Q: What does harmonic transition-state theory on optB88-vdW//rev-vdW-DF2 give for the reaction Hf(N(CH3)2)Cp(NH)* → HfCp(NH)* + N(CH3)2* on Hf/N-terminated HfN(100) (remark: the same calculation in rev-vdW-DF2 missed its lab check on barriers)?
A: The decadic logarithm of the forward rate coefficient in s⁻¹ at 200 °C is -0.4, the decadic logarithm of the forward rate coefficient in s⁻¹ at 300 °C is 2.0, the decadic logarithm of the forward rate coefficient in s⁻¹ at 400 °C is 3.7 and the common logarithm of the rate constant of the back reaction in s⁻¹ per site, at 300 °C and unit coverages is 6.0.

Q: What does harmonic transition-state theory on optB88-vdW//rev-vdW-DF2 give for the dissociation of adsorbed SiFCH3 into adsorbed SiCH3 and F on Pt(111) (remark: the same calculation in rev-vdW-DF2 missed its lab check on barriers)?
A: The decadic logarithm of the forward rate coefficient in s⁻¹ at 200 °C is -3.7, the decadic logarithm of the forward rate coefficient in s⁻¹ at 300 °C is -0.7, the decadic logarithm of the forward rate coefficient in s⁻¹ at 400 °C is 1.5 and the common logarithm of the rate constant of the back reaction in s⁻¹ per site, at 300 °C and unit coverages is 13.1.

Task: estimate the harmonic transition-state theory on r2SCAN+rVV10//rev-vdW-DF2 result for the reaction Cu(CH3N(CH3)CH2C(CH3)O)(dmap)* → Cu(dmap)* + CH3N(CH3)CH2C(CH3)O* on Al/Cu-terminated θ-CuAl2(101) (dmap: 1-dimethylamino-2-propoxide) (remark: the same calculation in rev-vdW-DF2 missed its lab check on barriers; a bond is so stretched that an adsorbate may be little more than its pieces).
Answer: decadic logarithm of the forward rate coefficient in s⁻¹ at 200 °C 10.0, decadic logarithm of the forward rate coefficient in s⁻¹ at 300 °C 10.5 and decadic logarithm of the forward rate coefficient in s⁻¹ at 400 °C 10.8

Q: What does harmonic transition-state theory on rev-vdW-DF2 give for the reaction N2O* → NO* + N* on Ru(0001) precovered with 9.8 CO per nm² (1.02 nm² cell) (remark: this method missed its lab check on clean surfaces' barriers; the barrier may be too high, as the path starts above the reactants' lowest state)?
A: The decadic logarithm of the forward rate coefficient in s⁻¹ at 200 °C is 10.1, the decadic logarithm of the forward rate coefficient in s⁻¹ at 300 °C is 10.4, the decadic logarithm of the forward rate coefficient in s⁻¹ at 400 °C is 10.6, the common logarithm of the rate constant of the back reaction in s⁻¹ per site, at 300 °C and unit coverages is -3.5 and the log10 of the unblocked reaction probability per gas-surface encounter at 300 °C (no blocking by the layer) is 0.0.

Q: What does harmonic transition-state theory on optB88-vdW//rev-vdW-DF2 give for CF3C(O)CC(CF3)O(ads) → CC(CF3)O(ads) + CF3CO(ads) on Ir(100) (remark: the same calculation in rev-vdW-DF2 missed its lab check on barriers)?
A: The decadic logarithm of the forward rate coefficient in s⁻¹ at 200 °C is 3.3, the decadic logarithm of the forward rate coefficient in s⁻¹ at 300 °C is 5.0, the decadic logarithm of the forward rate coefficient in s⁻¹ at 400 °C is 6.2 and the common logarithm of the rate constant of the back reaction in s⁻¹ per site, at 300 °C and unit coverages is 2.5.

Q: What does harmonic transition-state theory on rev-vdW-DF2 give for the reaction AlH(Cp)* → Al(Cp)* + H* on Al/Cu-terminated η2-CuAl(001) (axes b < c < a) (remark: this method missed its lab check on barriers)?
A: The decadic logarithm of the forward rate coefficient in s⁻¹ at 200 °C is 8.5, the decadic logarithm of the forward rate coefficient in s⁻¹ at 300 °C is 9.3, the decadic logarithm of the forward rate coefficient in s⁻¹ at 400 °C is 9.8 and the common logarithm of the rate constant of the back reaction in s⁻¹ per site, at 300 °C and unit coverages is 11.6.

Task: estimate the harmonic transition-state theory on r2SCAN+rVV10//rev-vdW-DF2 result for the elementary step Rh(cod)(ads) → Rh(cyclo[CCH2CH2CHCHCH2CH2CH])(ads) + H(ads) on Rh(100) (cod: 1,5-cyclooctadiene) (remark: the same calculation in rev-vdW-DF2 missed its lab check on barriers).
Answer: decadic logarithm of the forward rate coefficient in s⁻¹ at 200 °C 11.6, decadic logarithm of the forward rate coefficient in s⁻¹ at 300 °C 11.6, decadic logarithm of the forward rate coefficient in s⁻¹ at 400 °C 11.7 and common logarithm of the rate constant of the back reaction in s⁻¹ per site, at 300 °C and unit coverages 7.2

Q: What does harmonic transition-state theory on rev-vdW-DF2 give for the reaction MoH2Cp2* → MoHCp2* + H* on Mo(110) precovered with 11.4 H per nm² (1.75 nm² cell) (remark: this method missed its lab check on clean surfaces' barriers; an adsorbate's ring lies on the surface, and has nearly left its metal; an adsorbed state may be short-lived; may be too fast, as any rise to the separated fragments isn't counted)?
A: The decadic logarithm of the forward rate coefficient in s⁻¹ at 200 °C is 12.0, the decadic logarithm of the forward rate coefficient in s⁻¹ at 300 °C is 12.2 and the decadic logarithm of the forward rate coefficient in s⁻¹ at 400 °C is 12.4.

Q: What does harmonic transition-state theory on r2SCAN+rVV10//rev-vdW-DF2 give for the reaction SiH3CH3* → SiH2CH3* + H* on Si-terminated C54-TiSi2(111) precovered with 3.7 N(CH3)2 per nm² (1.36 nm² cell) (remark: the same calculation in rev-vdW-DF2 missed its lab check on clean surfaces' barriers; the barrier may be too high, as the path starts above the reactants' lowest state; the layer rearranges into a higher form than its reference, and a lower one may exist)?
A: The decadic logarithm of the forward rate coefficient in s⁻¹ at 200 °C is 3.4, the decadic logarithm of the forward rate coefficient in s⁻¹ at 300 °C is 4.7, the decadic logarithm of the forward rate coefficient in s⁻¹ at 400 °C is 5.6, the common logarithm of the rate constant of the back reaction in s⁻¹ per site, at 300 °C and unit coverages is 4.8 and the log10 of the unblocked reaction probability per gas-surface encounter at 300 °C (no blocking by the layer) is -8.0.

Q: What does harmonic transition-state theory on rev-vdW-DF2 give for the reaction AlH(CH3)2* → AlH(CH3)* + CH3* on Al-terminated Ni2Al3(10-11) (remark: this method missed its lab check on barriers)?
A: The decadic logarithm of the forward rate coefficient in s⁻¹ at 200 °C is 10.0, the decadic logarithm of the forward rate coefficient in s⁻¹ at 300 °C is 10.4, the decadic logarithm of the forward rate coefficient in s⁻¹ at 400 °C is 10.6, the common logarithm of the rate constant of the back reaction in s⁻¹ per site, at 300 °C and unit coverages is 5.9 and the log10 γ at 300 °C, γ = reaction probability per gas-surface collision is 0.0.

Q: What does harmonic transition-state theory on rev-vdW-DF2 give for the reaction CH3O* → HCHO* + H* on Al/Ru-terminated RuAl(110) (remark: this method missed its lab check on barriers)?
A: The decadic logarithm of the forward rate coefficient in s⁻¹ at 200 °C is 6.8, the decadic logarithm of the forward rate coefficient in s⁻¹ at 300 °C is 7.8, the decadic logarithm of the forward rate coefficient in s⁻¹ at 400 °C is 8.5 and the common logarithm of the rate constant of the back reaction in s⁻¹ per site, at 300 °C and unit coverages is 5.4.

Q: What does harmonic transition-state theory on rev-vdW-DF2 give for the reaction SiHCl3* → SiCl3* + H* on Si-terminated MnP-type RhSi(011) (axes b < a < c) precovered with 3.8 PF3 per nm² (1.58 nm² cell) (remark: this method missed its lab check on clean surfaces' barriers; may be too fast, as any rise to the separated fragments isn't counted)?
A: The decadic logarithm of the forward rate coefficient in s⁻¹ at 200 °C is 8.2, the decadic logarithm of the forward rate coefficient in s⁻¹ at 300 °C is 8.7, the decadic logarithm of the forward rate coefficient in s⁻¹ at 400 °C is 9.1 and the log10 of the unblocked reaction probability per gas-surface encounter at 300 °C (no blocking by the layer) is -4.3.